When an O atom (bonded to 1 Ga and 2 Zn; 2.86 Å from the defect) at an O vacancy (charge +2; the missing O was bonded to 1 Ga and 3 Zn; nearest metals Zn at 2.1 Å, Zn at 2.3 Å, Zn at 2.5 Å, Ga at 3.1 Å and Zn at 3.3 Å) in a-GaZnO (Ga:Zn = 1:2) is calculated with HSE06 on r2SCAN geometries (remark: such values missed their lab check; a learned potential made the glass; includes a lasting rearrangement of the glass), the quadrupole coupling C_Q of ¹⁷O is 6.12 MHz.

When an O atom (bonded to 4 In; 3.43 Å from the defect) at interstitial H (charge +1; as a hydroxyl; nearest metals In at 2.7 Å, In at 2.7 Å, In at 2.7 Å, In at 3.2 Å and In at 3.8 Å) in amorphous In2O3 is calculated with LAK on r2SCAN geometries (remark: such values missed their lab check; a learned potential made the glass; the structure isn't a minimum in HSE06), the quadrupole coupling C_Q of ¹⁷O is 2.45 MHz.

We ran HSE06 on r2SCAN geometries on an O atom (bonded to 2 Ga and 2 Zn; 2.72 Å from the defect) at an O vacancy (charge +2; the missing O was bonded to 3 Ga and 1 Zn; nearest metals Ga at 2.1 Å, Ga at 2.3 Å, Ga at 2.3 Å, Zn at 2.4 Å and Ga at 3.0 Å) in amorphous mixed oxide of indium, gallium and zinc in the atomic proportions 1:3:2 (remark: such values missed their lab check; a learned potential made the glass) and found that its quadrupole coupling C_Q of ¹⁷O is 2.82 MHz.

When an O atom (bonded to 2 In and 1 Ga; 3.67 Å from the defect) at an O vacancy (charge +2; the missing O was bonded to 1 In and 2 Ga; nearest metals In at 2.3 Å, Ga at 2.3 Å, Ga at 2.4 Å, In at 2.9 Å and In at 3.4 Å) in amorphous mixed oxide of indium, gallium and zinc in the atomic proportions 3:2:1 is calculated with LAK on r2SCAN geometries (remark: such values missed their lab check; a learned potential made the glass; includes a lasting rearrangement of the glass; the sign means little, as η is near 1), the quadrupole coupling C_Q of ¹⁷O is 2.77 MHz.

We ran LAK on r2SCAN geometries on an O atom (bonded to 2 Ga and 1 Zn; to 2 Ga without the defect; 3.97 Å from the defect) at interstitial H (charge +1; as a hydroxyl; nearest metals Ga at 2.3 Å, Zn at 2.6 Å, Zn at 2.6 Å, Ga at 3.1 Å and Zn at 3.1 Å) in amorphous Ga-Zn oxide (Ga:Zn = 2:1) (remark: such values missed their lab check; a learned potential made the glass) and found that its quadrupole coupling C_Q of ¹⁷O is 4.89 MHz.

When an O atom (bonded to 2 In and 1 Ga; 3.13 Å from the defect) at an O vacancy holding one H (charge -1; as H on metal; the missing O was bonded to 2 In and 2 Ga; nearest metals Ga at 2.3 Å, In at 2.3 Å, Ga at 2.5 Å, In at 2.7 Å and Ga at 2.8 Å) in amorphous In-Ga oxide (In:Ga = 1:1) is calculated with DFT (r2SCAN) (remark: such values missed their lab check; a learned potential made the glass; it may ionize in a larger cell; metals trap two of the electrons, and in HSE06 such forms are almost never as stable as charge +1), the quadrupole coupling C_Q of ¹⁷O is 6.16 MHz and the field-gradient asymmetry η is 0.22.

We ran HSE06 on r2SCAN geometries on an O atom (bonded to 2 In and 1 Ga; 3.87 Å from the defect) at an O vacancy (charge +2; the missing O was bonded to 4 In; nearest metals In at 2.2 Å, In at 2.4 Å, In at 2.7 Å, In at 2.8 Å and In at 3.5 Å) in amorphous mixed oxide of indium, gallium and zinc in the atomic proportions 10:1:1 (remark: such values missed their lab check; a learned potential made the glass) and found that its quadrupole coupling C_Q of ¹⁷O is -3.15 MHz.

When an O atom (bonded to 3 In; 3.61 Å from the defect) at an O vacancy (charge +2; the missing O was bonded to 2 In, 1 Ga and 1 Zn; nearest metals Ga at 1.6 Å, Zn at 2.1 Å, In at 2.6 Å, In at 2.8 Å and Zn at 3.4 Å) in amorphous mixed oxide of indium, gallium and zinc in the atomic proportions 2:1:2 is calculated with LAK on r2SCAN geometries (remark: such values missed their lab check; a learned potential made the glass), the quadrupole coupling C_Q of ¹⁷O is 3.35 MHz.